When Sr3Ga3Ge2SbO14 (P321) is calculated with r2SCAN meta-GGA, the largest longitudinal e is 0.38 C/m², the largest longitudinal d is 4.9 pC/N, the largest shear d is 9.7 pC/N, the size of hydrostatic d is 0.0 pC/N, the largest longitudinal g is 48.8 mV m/N and the largest thickness coupling k2 is 1.0 %. When LuGaO3 (P63cm) is calculated with r2SCAN meta-GGA, the largest longitudinal e is 0.11 C/m², the largest longitudinal d is 0.5 pC/N, the largest shear d is 0.7 pC/N, the size of hydrostatic d is 0.1 pC/N, the largest longitudinal g is 4.6 mV m/N and the largest thickness coupling k2 is 0.0 %. When Bi2Cu2O2TeS (P4mm) is calculated with r2SCAN meta-GGA, the largest longitudinal e is 1.51 C/m², the largest longitudinal d is 17.6 pC/N, the largest shear d is 34.6 pC/N, the size of hydrostatic d is 15.0 pC/N, the largest longitudinal g is 43.3 mV m/N and the largest thickness coupling k2 is 6.6 %. When GaAlP2O8 (C2, no. 5) is calculated with r2SCAN meta-GGA, the largest longitudinal e is 0.27 C/m², the largest longitudinal d is 3.7 pC/N, the largest shear d is 6.8 pC/N, the size of hydrostatic d is 0.8 pC/N, the largest longitudinal g is 92.3 mV m/N and the largest thickness coupling k2 is 3.9 %. We ran r2SCAN+U and HSE06 on MgMn5O7F (R3m) and found that its largest longitudinal e is 0.23 C/m², its largest longitudinal d is 2.9 pC/N, its largest shear d is 5.9 pC/N, its size of hydrostatic d is 0.6 pC/N, its largest longitudinal g is 30.2 mV m/N and its largest thickness coupling k2 is 0.3 %. When Y3MnGaS7 (yttrium manganese gallium sulfide) (P63, no. 173) is calculated with r2SCAN and HSE06, the largest longitudinal e is 1.21 C/m², the largest longitudinal d is 14.9 pC/N, the largest shear d is 14.4 pC/N, the size of hydrostatic d is 7.8 pC/N, the largest longitudinal g is 88.9 mV m/N and the largest thickness coupling k2 is 8.7 %. When Ca2BaSbAs (P4mm, no. 99) is calculated with r2SCAN+rVV10 and r2SCAN, the largest longitudinal e is 0.56 C/m², the largest longitudinal d is 40.5 pC/N, the largest shear d is 43.1 pC/N, the size of hydrostatic d is 9.5 pC/N, the largest longitudinal g is 361 mV m/N and the largest thickness coupling k2 is 10.6 %. When MgZn2MoN4 (magnesium zinc molybdenum nitride) (I-42m, no. 121) is calculated with r2SCAN meta-GGA, the largest longitudinal e is 0.40 C/m², the largest longitudinal d is 2.3 pC/N, the largest shear d is 6.4 pC/N, the size of hydrostatic d is 0.0 pC/N, the largest longitudinal g is 19.8 mV m/N and the largest thickness coupling k2 is 0.5 %. We ran r2SCAN+rVV10 and r2SCAN on GeI2 (P63mc, no. 186) and found that its largest longitudinal e is 0.15 C/m², its size of hydrostatic d is 0.5 pC/N, its largest longitudinal g is 41.8 mV m/N, its largest thickness coupling k2 is 0.3 %, its largest clamped film e31f is 0.22 C/m² and its largest harvesting figure is 0.15 GPa. We ran r2SCAN+rVV10 and r2SCAN on GaAgTeS (Cc, no. 9) and found that its largest longitudinal e is 0.20 C/m², its largest longitudinal d is 4.3 pC/N, its largest shear d is 11.5 pC/N, its size of hydrostatic d is 0.7 pC/N, its largest longitudinal g is 43.6 mV m/N and its largest thickness coupling k2 is 0.4 %. When CuAu-I AlGaAs2 is calculated with r2SCAN meta-GGA, the largest longitudinal e is 0.17 C/m², the largest longitudinal d is 1.5 pC/N, the largest shear d is 2.6 pC/N, the size of hydrostatic d is 0.0 pC/N, the largest longitudinal g is 14.1 mV m/N and the largest thickness coupling k2 is 0.2 %. When PrKSiS4 (P21, no. 4) is calculated with r2SCAN+rVV10 and r2SCAN, the largest longitudinal e is 0.77 C/m², the largest longitudinal d is 14.4 pC/N, the largest shear d is 15.6 pC/N, the size of hydrostatic d is 9.9 pC/N, the largest longitudinal g is 120 mV m/N and the largest thickness coupling k2 is 8.8 %. We ran r2SCAN and HSE06 on CuBaTeO6 (P312, no. 149) and found that its largest longitudinal e is 0.46 C/m², its largest longitudinal d is 6.4 pC/N, its largest shear d is 14.3 pC/N, its size of hydrostatic d is 0.0 pC/N, its largest longitudinal g is 46.1 mV m/N and its largest thickness coupling k2 is 0.9 %. We ran r2SCAN+rVV10 and r2SCAN on Au2BaGeSe2S2 (C2, no. 5) and found that its largest longitudinal e is 0.12 C/m², its largest longitudinal d is 4.0 pC/N, its size of hydrostatic d is 1.3 pC/N, its largest longitudinal g is 37.8 mV m/N, its largest thickness coupling k2 is 0.3 % and its largest shear thickness coupling k2 is 1.3 %. When chalcopyrite MgSiN2 is calculated with r2SCAN meta-GGA, the largest longitudinal e is 0.87 C/m², the largest longitudinal d is 3.1 pC/N, the largest shear d is 10.2 pC/N, the size of hydrostatic d is 0.0 pC/N, the largest longitudinal g is 38.3 mV m/N and the largest thickness coupling k2 is 2.4 %. We ran r2SCAN meta-GGA on CuMgRhF6 (P42nm) and found that its largest longitudinal e is 0.48 C/m², its largest longitudinal d is 7.0 pC/N, its largest shear d is 18.2 pC/N, its size of hydrostatic d is 1.0 pC/N, its largest longitudinal g is 55.2 mV m/N and its largest thickness coupling k2 is 1.5 %. We ran r2SCAN+rVV10 and r2SCAN on Mo3WTe4Se4 (P3m1, no. 156) and found that its largest longitudinal e is 0.04 C/m², its largest longitudinal d is 0.3 pC/N, its largest shear d is 0.7 pC/N, its size of hydrostatic d is 0.2 pC/N, its largest longitudinal g is 2.7 mV m/N and its largest thickness coupling k2 is 0.0 %. We ran r2SCAN meta-GGA on Na4UO11C3 (Cc, no. 9) and found that its largest longitudinal e is 0.22 C/m², its largest longitudinal d is 3.7 pC/N, its largest shear d is 7.0 pC/N, its largest longitudinal g is 61.1 mV m/N, its largest thickness coupling k2 is 0.9 % and its largest shear thickness coupling k2 is 2.3 %. When NbCu3Te3Se (R3m, no. 160) is calculated with r2SCAN+rVV10 and r2SCAN, the largest longitudinal e is 0.18 C/m², the largest longitudinal d is 3.3 pC/N, the largest shear d is 4.6 pC/N, the size of hydrostatic d is 1.6 pC/N, the largest longitudinal g is 41.8 mV m/N and the largest thickness coupling k2 is 0.6 %. We ran r2SCAN meta-GGA on Ga2CuAsSe2 (Cmc21, no. 36) and found that its largest longitudinal e is 0.58 C/m², its largest longitudinal d is 4.8 pC/N, its largest shear d is 7.9 pC/N, its size of hydrostatic d is 3.3 pC/N, its largest longitudinal g is 30.2 mV m/N and its largest thickness coupling k2 is 1.6 %. When Ba2MgAs2 (barium magnesium arsenide) (Cmc21, no. 36) is calculated with r2SCAN+rVV10 and r2SCAN, the largest longitudinal e is 0.40 C/m², the largest longitudinal d is 13.1 pC/N, the largest shear d is 22.9 pC/N, the size of hydrostatic d is 0.8 pC/N, the largest longitudinal g is 90.1 mV m/N and the largest thickness coupling k2 is 2.0 %. We ran r2SCAN meta-GGA on CuGaSnS4 (copper gallium tin sulfide) (I-4, no. 82) and found that its largest longitudinal e is 0.24 C/m², its largest longitudinal d is 3.7 pC/N, its largest shear d is 9.7 pC/N, its size of hydrostatic d is 0.0 pC/N, its largest longitudinal g is 41.4 mV m/N and its largest thickness coupling k2 is 0.7 %. We ran r2SCAN meta-GGA on Zn3BeS4 (R3m) and found that its largest longitudinal e is 0.10 C/m², its largest longitudinal d is 0.9 pC/N, its largest shear d is 1.5 pC/N, its size of hydrostatic d is 0.1 pC/N, its largest longitudinal g is 12.4 mV m/N and its largest thickness coupling k2 is 0.1 %. We ran r2SCAN and HSE06 on CuGaCr4S8 (F-43m) and found that its largest longitudinal e is 0.05 C/m², its largest longitudinal d is 0.4 pC/N, its largest shear d is 0.8 pC/N, its size of hydrostatic d is 0.0 pC/N, its largest longitudinal g is 4.8 mV m/N and its largest thickness coupling k2 is 0.0 %. We ran r2SCAN meta-GGA on Ca4Al6O16S (I-4, no. 82) and found that its largest longitudinal e is 0.39 C/m², its largest longitudinal d is 4.5 pC/N, its largest shear d is 9.0 pC/N, its size of hydrostatic d is 0.0 pC/N, its largest longitudinal g is 67.0 mV m/N and its largest thickness coupling k2 is 1.7 %. When YNbPt2Sn2 intermetallic (Pmn21, no. 31) is calculated with r2SCAN meta-GGA, the largest longitudinal e is 0.19 C/m², the largest longitudinal d is 1.3 pC/N, the largest shear d is 2.5 pC/N, the size of hydrostatic d is 0.5 pC/N, the largest longitudinal g is 6.4 mV m/N and the largest thickness coupling k2 is 0.1 %. When fresnoite (TiBa2Si2O8) is calculated with r2SCAN meta-GGA, the largest longitudinal e is 1.06 C/m², the largest longitudinal d is 18.2 pC/N, the largest shear d is 43.9 pC/N, the size of hydrostatic d is 5.6 pC/N, the largest longitudinal g is 137 mV m/N and the largest thickness coupling k2 is 8.1 %. When Ga4Sb3As (P-43m) is calculated with r2SCAN+rVV10 and r2SCAN, the largest longitudinal e is 0.30 C/m², the largest longitudinal d is 3.2 pC/N, the largest shear d is 5.5 pC/N, the size of hydrostatic d is 0.0 pC/N, the largest longitudinal g is 21.6 mV m/N and the largest thickness coupling k2 is 0.5 %. When GaAlS3 (gallium aluminum sulfide) (Cc, no. 9) is calculated with r2SCAN meta-GGA, the largest longitudinal e is 0.13 C/m², the largest longitudinal d is 2.7 pC/N, the largest shear d is 6.4 pC/N, the size of hydrostatic d is 4.8 pC/N, the largest longitudinal g is 41.2 mV m/N and the largest thickness coupling k2 is 0.5 %. When ZnSr2Ge2O7 melilite is calculated with r2SCAN meta-GGA, the largest longitudinal e is 0.08 C/m², the largest longitudinal d is 1.3 pC/N, the largest shear d is 3.8 pC/N, the size of hydrostatic d is 0.0 pC/N, the largest longitudinal g is 16.1 mV m/N and the largest thickness coupling k2 is 0.1 %. We ran r2SCAN meta-GGA on Ta2Rh2GaSb (tantalum rhodium gallium antimonide) (I-42d, no. 122) and found that its largest longitudinal e is 0.37 C/m², its largest longitudinal d is 2.1 pC/N, its largest shear d is 3.9 pC/N, its size of hydrostatic d is 0.0 pC/N, its largest longitudinal g is 9.0 mV m/N and its largest thickness coupling k2 is 0.2 %. When La2TeO6 (P212121, no. 19) is calculated with r2SCAN meta-GGA, the largest longitudinal e is 0.17 C/m², the largest longitudinal d is 1.7 pC/N, the largest shear d is 6.4 pC/N, the size of hydrostatic d is 0.0 pC/N, the largest longitudinal g is 13.5 mV m/N and the largest thickness coupling k2 is 0.1 %.